Calculated properties

Calculations on the copper manganese tungsten selenide Cu₆MnWSe₈ (P4̄m2) with r²SCAN yield a modulus of the Mn atomic spin moment with SO coupling of 3.48 Bohr magnetons and a net spin moment with SOC of 3.01 μB per formula unit.
With r²SCAN, we obtain for the gadolinium tungsten oxide Gd₂WO₆ (P2/c) a modulus of the Gd atomic spin moment with SO coupling of 6.83 Bohr magnetons.
With r²SCAN, we obtain for the lanthanum silver antimonide La₅Ag₂Sb (I4/mcm) a modulus of the La atomic spin moment with SO coupling of 0.13 Bohr magnetons and a net spin moment with SOC of 1.58 μB per formula unit.
With r²SCAN+U+rVV10, we obtain for the thallium molybdenum bromide Tl₃MoBr₇ (Cm) a modulus of the Mo atomic spin moment with SO coupling of 2.23 Bohr magnetons.
Calculations on RuTl₃Br₂F₆ (C2/m) with r²SCAN yield a modulus of the Ru atomic spin moment with SO coupling of 1.56 Bohr magnetons.
Calculations on the barium copper plutonium oxide Ba₃CuPu₂O₉ (C2/m) with r²SCAN yield a modulus of the Cu atomic spin moment with SO coupling of 0.63 Bohr magnetons and a modulus of the Pu atomic spin moment with SO coupling of 2.59 Bohr magnetons.
With r²SCAN+rVV10, we obtain for OsBr6F2 (P21/c) a modulus of the Os atomic spin moment with SO coupling of 0.87 Bohr magnetons and a modulus of the F atomic spin moment with SO coupling of 0.16 Bohr magnetons.
With r²SCAN+rVV10, we obtain for FrGdSe4 (P4/nbm) a modulus of the Gd atomic spin moment with SO coupling of 6.99 Bohr magnetons.
Calculations on Li3UV2S6 (C2/m) with r²SCAN yield a modulus of the U atomic spin moment with SO coupling of 1.62 Bohr magnetons, a modulus of the V atomic spin moment with SO coupling of 2.20 Bohr magnetons and a net spin moment with SOC of 6.91 μB per formula unit.
Calculations on intermetallic ScRh₂Bi (Fm3̄m) with r²SCAN yield a modulus of the Rh atomic spin moment with SO coupling of 0.30 Bohr magnetons and a net spin moment with SOC of 0.67 μB per formula unit.
Calculations on Cu2VTe3 (C2/m) with r²SCAN yield a modulus of the V atomic spin moment with SO coupling of 1.89 Bohr magnetons and a net spin moment with SOC of 1.50 μB per formula unit.
With r²SCAN, we obtain for the potassium palladium plutonium sulfide KPdPuS₃ (Cmcm) a modulus of the Pd atomic spin moment with SO coupling of 0.52 Bohr magnetons, a modulus of the Pu atomic spin moment with SO coupling of 3.90 Bohr magnetons and a modulus of the S atomic spin moment with SO coupling of 0.19 Bohr magnetons.
Calculations on the sodium plutonium hafnium selenide Na₃Pu₂HfSe₆ (C2/m) with r²SCAN+rVV10 yield a modulus of the Pu atomic spin moment with SO coupling of 4.82 Bohr magnetons, a modulus of the Hf atomic spin moment with SO coupling of 0.18 Bohr magnetons and a net spin moment with SOC of 10.68 μB per formula unit.
With r²SCAN+U, we obtain for Na3LiCuTeO6 (C2) a modulus of the Cu atomic spin moment with SO coupling of 0.70 Bohr magnetons and a net spin moment with SOC of 1.00 μB per formula unit.
Calculations on the scandium gallium tin oxide Sc₄GaSnO (Cmcm) with r²SCAN yield a modulus of the Sc atomic spin moment with SO coupling of 0.13 Bohr magnetons and a net spin moment with SOC of 0.99 μB per formula unit.
Calculations on double perovskite OsMgSr₂O₆ with r²SCAN yield a modulus of the Os atomic spin moment with SO coupling of 0.85 Bohr magnetons and a net spin moment with SOC of 1.91 μB per formula unit.